Simulation summary

Formula & Symmetry & Case & Functional & Remark & Isotropic ¹¹⁵In hyperfine coupling a [MHz] & Axial ¹¹⁵In hyperfine coupling b (A∥ = a + 2b) [MHz] \\
\hline
bixbyite In2O3 & Ia-3 & N on O's site next to a vacancy of In, charge 0, spin 1, on the In site with 6 O at a mean 2.19 Å, about C1 symmetry, nucleus: In with 5 O at 2.13 to 2.17 Å and 1 N at 2.50 Å, 2.5 Å from the atom with the most spin & r²SCAN on HSE06 geometries & the isotropic part lacks core polarization & 87.5 & 9.33 \\